Calculated properties

BaCd₂S₃ [Cmmm], 4 GPa
functional: RPBE
electronic density of states near the Fermi level (within about 0.2 eV): 0.052 states/eV per atom

Tl₂ClI, ultrathin sheet
functional: HSE06@PBE
calculated Eg^dir: 2.804 eV

WSe₃ [P4̄2₁m]
functional: RPBE
remark: doubtful: it includes the strain energy of another functional's geometry
formation energy: -0.06 eV atom⁻¹

CdZnO₂ [Pmc2₁], P1 ordering, 67% unlike pairs
functional: HSE06+D3(BJ)
calculated band gap Eg: 1.55 eV